Relaxed structures from a DFT study of the In vacancy at the P core of the perfect 60° dislocation in InP (F-43m)

They can include metastable forms and reference structures, such as a clean host or a free molecule. Learned potentials proposed many of the starting structures, and made any amorphous part.

The defect in the dipole's cell (In287P288, charge +2, net moment 1 μB), relaxed in r2SCAN:
575
Lattice="19.6787 -20.5315 -0.9592 23.5939 20.5315 0.4259 0 0 16.707" pbc="T T T"
In 18.708 -3.038 -0.294
P 23.889 -3.861 -0.103
In 26.312 -2.996 -0.081
P 16.224 -4.101 -0.008
P 21.71 -7.27 0.112
P 29.1 -7.191 0.124
In 24.114 -6.42 0.07
P 31.578 -3.572 0.083
P 21.529 -17.551 0.213
In 23.979 -16.672 0.197
P 24.147 -14.105 0.222
In 26.588 -13.263 0.223
P 26.654 -10.678 0.183
In 21.781 -9.831 0.201
In 29.086 -9.801 0.209
In 31.529 -6.225 0.184
P 11.471 -0.723 0.226
In 16.807 -16.704 0.286
In 19.346 -13.264 0.276
P 19.387 -10.707 0.278
In 16.872 -6.58 0.297
P 16.955 -14.153 0.364
In 34.215 -2.899 0.41
In 14.63 -10.004 0.473
In 12.222 -3.132 0.533
P 12.226 -10.749 0.568
P 14.558 -7.501 0.585
P 42.18 -0.48 0.585
In 37.467 0.423 0.624
In 9.882 -6.626 0.696
P 34.993 -0.42 0.7
P 7.462 -7.329 0.786
P 9.917 -4.135 0.786
P 38 2.941 0.784
In 5.441 -2.949 0.928
In 33.44 4.048 0.95
In 35.845 7.269 0.91
P 33.431 6.552 1.019
P 6.1 -0.454 1.135
In 1.368 0.443 1.091
P 31.084 3.168 1.075
In 31.043 10.685 1.129
In 8.616 0.386 1.159
P 9.229 2.899 1.191
P 11.784 6.266 1.247
In 28.668 7.345 1.187
P 14.227 9.828 1.249
P 28.646 9.871 1.222
In 11.795 3.633 1.28
P 26.318 6.407 1.309
In 14.202 7.218 1.312
P 21.511 9.8 1.344
In 16.668 10.671 1.321
In 23.912 10.681 1.313
P 16.753 13.253 1.326
In 26.389 14.142 1.309
P 16.848 2.945 1.432
In 26.436 3.86 1.359
P 19.125 6.375 1.376
In 21.533 7.238 1.369
P 23.993 13.239 1.354
In 19.205 14.084 1.37
P 19.441 16.646 1.439
P 26.619 16.692 1.398
In 21.907 17.531 1.442
P 14.901 -0.597 1.457
P 24.09 2.935 1.463
In 19.262 3.812 1.465
In 17.228 0.396 1.606
P 22.093 -0.484 1.676
P 29.308 -0.43 1.704
In 24.479 0.397 1.684
P 20.076 -3.878 1.857
In 22.514 -3.022 1.896
P 27.662 -3.811 2.037
In 31.414 0.841 2.024
In 30.112 -2.903 2.103
P 25.376 -7.25 2.169
In 20.473 -6.411 2.18
In 27.798 -6.385 2.189
In 15.447 -3.051 2.194
In 20.355 -16.681 2.304
In 22.94 -13.244 2.306
P 23 -10.679 2.285
P 30.29 -10.724 2.309
In 25.418 -9.823 2.259
P 32.747 -7.163 2.296
P 17.938 -17.591 2.363
P 20.529 -14.124 2.353
In 18.201 -9.887 2.386
P 18.127 -7.339 2.356
In 15.816 -13.301 2.483
In 35.224 -6.394 2.451
P 35.413 -3.817 2.505
P 15.831 -10.77 2.554
In 13.37 -6.52 2.626
In 37.939 -3.007 2.572
In 11.06 -9.937 2.683
P 13.194 -3.992 2.704
P 38.571 -0.497 2.7
In 41.024 0.411 2.67
P 11.025 -7.427 2.781
In 34.041 0.67 2.834
In 6.327 -6.452 2.89
In 8.86 -3.197 2.91
In 36.945 3.898 2.887
P 6.452 -3.915 3.006
P 34.549 3.151 3.019
P 37.011 6.424 2.985
In 32.26 7.359 3.126
P 2.477 -0.442 3.192
In 4.94 0.452 3.206
P 5.483 2.984 3.247
In 29.913 4.033 3.177
P 32.228 9.872 3.204
P 9.557 -0.739 3.314
In 7.983 3.795 3.269
P 8.112 6.376 3.276
P 29.87 6.542 3.262
In 10.573 7.191 3.325
In 13.019 10.747 3.322
In 27.471 10.717 3.322
In 13.547 0.266 3.416
P 13.14 2.842 3.378
P 15.462 6.37 3.415
In 25.127 7.27 3.402
P 17.883 9.805 3.415
P 25.092 9.82 3.397
In 20.308 10.658 3.433
P 27.522 13.256 3.387
In 22.817 14.099 3.45
P 27.639 2.997 3.451
In 15.557 3.79 3.491
In 22.897 3.831 3.543
P 22.745 6.385 3.461
In 17.89 7.232 3.455
P 20.396 13.223 3.457
P 23.059 16.655 3.525
In 25.486 17.569 3.498
P 20.511 2.96 3.572
P 18.517 -0.471 3.717
P 25.732 -0.481 3.805
In 20.896 0.42 3.753
In 28.058 0.483 3.751
P 23.866 -3.858 4.015
In 19.059 -2.99 4.034
In 26.295 -3.002 4.065
In 24.112 -6.412 4.238
P 16.737 -3.921 4.206
P 21.71 -7.265 4.271
P 29.097 -7.187 4.296
P 31.577 -3.571 4.256
P 21.513 -17.552 4.388
In 23.958 -16.653 4.364
P 24.138 -14.091 4.395
In 26.579 -13.249 4.389
P 26.65 -10.667 4.355
In 21.785 -9.83 4.37
In 29.085 -9.796 4.378
In 16.92 -6.466 4.427
In 31.529 -6.225 4.357
In 16.811 -16.717 4.471
In 19.355 -13.283 4.456
P 19.4 -10.729 4.462
P 11.44 -0.608 4.462
P 16.962 -14.166 4.562
In 14.638 -9.885 4.634
In 34.218 -2.899 4.585
P 14.572 -7.349 4.686
P 12.259 -10.736 4.75
In 12.041 -3.062 4.775
P 42.13 -0.482 4.759
In 37.48 0.421 4.802
In 9.844 -6.627 4.879
P 35.004 -0.421 4.879
P 7.434 -7.342 4.972
P 9.801 -4.13 5.036
P 37.999 2.942 4.965
In 5.415 -2.957 5.117
In 33.447 4.056 5.131
In 35.865 7.279 5.093
P 33.445 6.562 5.198
P 6.044 -0.456 5.322
In 8.549 0.397 5.339
In 1.291 0.452 5.256
P 31.088 3.177 5.256
In 31.034 10.671 5.308
P 9.203 2.896 5.375
In 11.778 3.605 5.431
P 11.779 6.249 5.425
In 28.671 7.343 5.365
P 14.223 9.826 5.426
P 28.638 9.867 5.401
In 26.453 3.871 5.537
P 26.322 6.414 5.487
In 14.194 7.215 5.482
In 21.534 7.244 5.547
P 21.508 9.804 5.522
In 16.665 10.669 5.498
In 23.91 10.682 5.493
P 23.987 13.238 5.533
P 16.749 13.251 5.503
In 19.202 14.081 5.549
In 26.383 14.135 5.489
P 14.89 -0.554 5.643
P 16.851 2.95 5.61
P 24.109 2.955 5.642
In 19.267 3.823 5.643
P 19.125 6.384 5.555
P 19.434 16.643 5.619
P 26.601 16.685 5.582
In 21.9 17.522 5.624
In 17.257 0.401 5.769
P 22.16 -0.471 5.862
P 29.31 -0.425 5.879
In 24.525 0.424 5.869
P 20.309 -3.867 6.131
In 22.684 -2.999 6.12
P 27.653 -3.805 6.201
In 15.516 -3.004 6.227
In 31.419 0.845 6.19
P 25.374 -7.243 6.341
In 30.106 -2.9 6.271
In 25.418 -9.817 6.436
In 20.51 -6.418 6.365
In 27.797 -6.379 6.363
P 17.943 -17.598 6.549
In 20.358 -16.684 6.49
P 20.536 -14.127 6.54
In 22.943 -13.239 6.489
P 23 -10.672 6.461
P 30.285 -10.714 6.481
In 18.209 -9.869 6.55
P 18.145 -7.322 6.49
P 32.744 -7.161 6.472
In 35.222 -6.395 6.628
In 15.81 -13.251 6.651
P 15.819 -10.707 6.717
P 35.409 -3.817 6.683
In 13.393 -6.501 6.783
P 13.268 -3.958 6.809
In 37.935 -3.008 6.752
In 11.071 -9.929 6.853
P 11.049 -7.416 6.936
P 38.573 -0.499 6.887
In 41.027 0.407 6.87
In 34.044 0.675 7.008
In 6.316 -6.468 7.083
In 36.948 3.909 7.068
P 6.403 -3.927 7.214
In 8.8 -3.228 7.178
P 34.553 3.157 7.2
P 37.016 6.438 7.172
In 4.804 0.486 7.323
In 32.27 7.368 7.303
P 2.389 -0.438 7.353
P 5.453 2.993 7.413
In 7.949 3.826 7.432
In 29.921 4.043 7.359
P 8.098 6.398 7.445
P 29.879 6.552 7.441
P 32.239 9.882 7.38
In 10.561 7.205 7.484
In 27.469 10.714 7.503
In 13.016 10.75 7.497
P 9.425 -0.734 7.559
P 13.117 2.867 7.576
P 27.648 3.007 7.632
P 15.457 6.377 7.591
P 22.749 6.392 7.639
In 17.89 7.237 7.633
In 25.131 7.274 7.581
P 17.881 9.808 7.594
P 25.091 9.822 7.577
In 20.308 10.659 7.613
P 20.395 13.223 7.636
P 27.512 13.253 7.573
In 22.817 14.097 7.633
In 13.702 0.365 7.677
P 20.522 2.967 7.745
In 15.567 3.803 7.669
In 22.906 3.841 7.718
P 23.057 16.653 7.71
In 25.485 17.56 7.69
P 18.565 -0.467 7.873
In 20.937 0.429 7.918
In 28.075 0.495 7.936
P 25.753 -0.474 7.994
P 16.817 -3.949 8.214
In 19.125 -2.976 8.209
P 23.934 -3.851 8.25
In 26.346 -2.992 8.27
In 24.131 -6.411 8.425
P 31.571 -3.568 8.431
P 26.649 -10.664 8.535
P 21.728 -7.266 8.463
P 29.094 -7.183 8.473
In 31.526 -6.221 8.534
P 11.427 -0.764 8.484
P 21.518 -17.549 8.577
In 16.81 -16.7 8.642
In 23.963 -16.66 8.556
P 24.142 -14.095 8.578
In 19.355 -13.265 8.633
In 26.58 -13.247 8.576
P 19.399 -10.709 8.637
In 21.791 -9.829 8.552
In 29.083 -9.794 8.556
In 16.945 -6.483 8.574
P 16.96 -14.146 8.721
In 14.633 -9.832 8.814
In 34.213 -2.897 8.761
P 12.26 -10.7 8.938
P 14.568 -7.286 8.88
In 12.168 -3.248 8.994
P 42.152 -0.485 8.956
In 37.475 0.425 8.981
In 9.888 -6.67 9.061
P 34.999 -0.418 9.056
P 38.003 2.946 9.142
P 7.459 -7.33 9.154
P 9.874 -4.163 9.232
In 5.433 -2.978 9.348
In 33.453 4.069 9.312
In 35.869 7.31 9.276
P 5.829 -0.43 9.447
P 31.093 3.19 9.439
P 33.453 6.577 9.379
In 1.323 0.453 9.48
In 8.204 0.453 9.464
P 9.135 2.886 9.526
In 28.677 7.351 9.543
In 31.046 10.681 9.487
In 11.721 3.648 9.608
P 11.757 6.275 9.592
P 14.219 9.827 9.602
P 28.649 9.876 9.579
In 26.454 3.875 9.715
P 19.13 6.391 9.73
P 26.327 6.419 9.666
In 14.188 7.217 9.659
In 21.54 7.249 9.725
P 21.514 9.808 9.702
In 16.663 10.669 9.677
In 23.916 10.684 9.675
P 23.992 13.241 9.717
P 16.747 13.251 9.681
In 19.2 14.081 9.728
In 26.388 14.138 9.68
P 14.97 -0.585 9.771
P 16.861 2.959 9.782
P 24.109 2.956 9.819
In 19.278 3.831 9.813
P 19.432 16.642 9.797
P 26.61 16.688 9.783
In 21.896 17.524 9.805
In 17.308 0.414 9.905
In 24.522 0.424 10.049
P 22.152 -0.468 10.05
P 29.317 -0.419 10.064
In 15.595 -3.155 10.223
P 20.293 -3.862 10.338
In 22.673 -2.994 10.318
P 27.67 -3.802 10.406
In 31.42 0.861 10.381
P 25.379 -7.243 10.531
In 20.509 -6.415 10.545
In 27.803 -6.378 10.548
In 30.118 -2.895 10.461
P 23.002 -10.673 10.644
In 25.42 -9.817 10.62
P 32.743 -7.158 10.648
P 11.32 -0.273 10.628
P 17.942 -17.589 10.719
In 20.357 -16.675 10.673
P 20.534 -14.118 10.716
In 22.944 -13.239 10.669
P 30.286 -10.711 10.661
In 18.212 -9.844 10.729
P 18.139 -7.295 10.677
In 15.815 -13.248 10.817
In 35.221 -6.392 10.805
P 15.829 -10.706 10.871
P 35.407 -3.815 10.858
In 37.933 -3.005 10.929
In 11.086 -9.866 11.048
In 13.404 -6.397 11.004
In 41.025 0.413 11.047
P 38.573 -0.496 11.062
P 11.068 -7.349 11.163
P 13.354 -3.837 11.169
In 34.046 0.679 11.187
In 36.951 3.915 11.243
In 6.361 -6.436 11.274
P 37.021 6.444 11.345
P 6.575 -3.897 11.398
P 9.391 -0.702 11.413
P 34.558 3.161 11.377
In 9.053 -3.318 11.483
In 29.92 4.057 11.538
In 32.278 7.393 11.483
P 2.454 -0.436 11.572
In 4.902 0.479 11.63
P 5.471 3 11.61
In 7.967 3.817 11.625
P 8.104 6.393 11.632
P 29.887 6.567 11.62
P 32.26 9.91 11.561
In 13.692 0.493 11.67
P 13.109 2.966 11.721
In 10.562 7.209 11.675
In 27.489 10.729 11.685
In 13.017 10.753 11.675
P 27.648 3.011 11.81
In 15.582 3.827 11.84
P 15.463 6.394 11.767
P 22.751 6.391 11.817
In 17.898 7.239 11.811
In 25.135 7.279 11.76
P 17.884 9.81 11.772
P 25.108 9.83 11.756
In 20.31 10.66 11.792
P 20.395 13.224 11.815
P 27.553 13.27 11.75
In 22.816 14.099 11.812
P 20.514 2.965 11.922
In 22.902 3.838 11.896
P 23.051 16.656 11.89
In 25.472 17.572 11.874
P 18.52 -0.459 12.051
In 20.905 0.428 12.099
In 28.069 0.496 12.114
P 25.746 -0.475 12.174
P 16.724 -3.889 12.43
In 19.05 -2.967 12.384
P 23.905 -3.854 12.451
In 26.326 -2.994 12.459
P 21.716 -7.268 12.649
In 24.121 -6.414 12.609
P 31.578 -3.568 12.615
In 23.967 -16.653 12.744
P 26.652 -10.668 12.715
In 21.788 -9.83 12.732
In 29.085 -9.795 12.739
P 29.099 -7.185 12.654
In 31.529 -6.222 12.714
P 21.521 -17.545 12.755
In 16.811 -16.702 12.815
P 24.143 -14.091 12.759
In 19.352 -13.26 12.809
In 26.584 -13.251 12.76
P 19.392 -10.702 12.815
In 16.929 -6.418 12.754
P 16.961 -14.149 12.888
In 34.217 -2.897 12.94
In 14.647 -9.869 12.974
P 14.594 -7.332 13.029
P 12.267 -10.709 13.107
P 42.153 -0.478 13.132
P 35.003 -0.419 13.231
In 37.477 0.425 13.157
P 7.559 -7.249 13.336
In 9.952 -6.358 13.258
P 38.004 2.945 13.314
In 14.542 -2.985 13.429
In 35.867 7.303 13.449
P 10.475 -3.895 13.452
In 5.464 -2.954 13.47
In 33.45 4.068 13.486
P 6.202 -0.451 13.624
P 31.091 3.187 13.612
P 33.452 6.575 13.553
In 8.75 0.404 13.691
In 1.325 0.454 13.662
P 9.246 2.927 13.707
In 28.688 7.378 13.721
In 31.091 10.753 13.666
P 14.666 -0.466 13.818
In 11.8 3.684 13.837
P 11.785 6.297 13.781
P 26.338 6.427 13.842
In 14.209 7.233 13.847
P 14.226 9.838 13.78
P 28.69 9.91 13.757
In 23.911 10.679 13.848
In 26.396 14.144 13.845
In 26.449 3.879 13.892
P 19.114 6.355 13.908
In 21.525 7.228 13.903
P 21.509 9.793 13.877
In 16.669 10.676 13.855
P 23.998 13.239 13.887
P 16.75 13.257 13.857
In 19.202 14.086 13.905
P 26.636 16.697 13.931
In 17.144 0.336 14.043
P 16.815 2.907 13.954
P 24.104 2.95 13.996
In 19.241 3.784 13.993
P 19.432 16.647 13.974
In 21.894 17.531 13.984
P 22.126 -0.48 14.222
P 29.312 -0.422 14.24
In 24.502 0.414 14.226
P 20.197 -3.883 14.51
In 22.602 -3.006 14.506
P 27.665 -3.806 14.583
In 30.114 -2.897 14.639
In 31.415 0.857 14.554
P 25.38 -7.25 14.707
In 20.475 -6.435 14.727
In 27.802 -6.382 14.726
In 20.355 -16.674 14.847
In 22.942 -13.239 14.849
P 23 -10.675 14.823
P 30.29 -10.712 14.84
In 25.42 -9.823 14.798
P 32.747 -7.159 14.827
P 17.94 -17.587 14.896
P 20.531 -14.117 14.891
In 18.196 -9.844 14.905
P 18.095 -7.291 14.865
In 15.815 -13.271 14.989
P 15.823 -10.734 15.046
In 35.224 -6.391 14.983
P 35.41 -3.814 15.037
In 37.934 -3.004 15.107
In 11.101 -9.845 15.202
In 13.532 -6.549 15.211
P 38.573 -0.495 15.24
In 41.025 0.415 15.225
P 11.12 -7.316 15.291
In 6.337 -6.441 15.418
In 8.932 -3.274 15.352
In 34.041 0.673 15.358
In 36.949 3.905 15.416
P 6.497 -3.908 15.538
P 34.555 3.153 15.548
P 37.017 6.431 15.517
P 14.211 -4.075 15.688
P 2.531 -0.44 15.708
In 5.017 0.445 15.718
In 29.919 4.057 15.71
In 32.281 7.401 15.654
P 32.273 9.921 15.735
P 9.575 -0.785 15.816
P 5.5 2.987 15.772
In 7.997 3.798 15.808
P 8.116 6.379 15.805
P 29.89 6.569 15.794
P 13.141 2.851 15.922
P 15.464 6.369 15.945
In 10.571 7.209 15.863
In 25.118 7.26 15.932
P 17.885 9.804 15.946
P 25.096 9.813 15.927
In 27.475 10.718 15.851
In 13.02 10.753 15.855
P 27.534 13.258 15.919
In 13.544 0.278 15.991
P 27.647 3.01 15.984
In 15.56 3.789 16.024
P 22.736 6.361 15.991
In 17.892 7.231 15.987
In 20.31 10.659 15.964
P 20.4 13.224 15.987
In 22.822 14.103 15.981
In 25.5 17.576 16.026
P 20.479 2.911 16.099
In 22.87 3.8 16.071
P 23.07 16.66 16.055
P 18.392 -0.498 16.201
P 25.738 -0.478 16.345
In 20.821 0.354 16.256
In 28.063 0.494 16.288
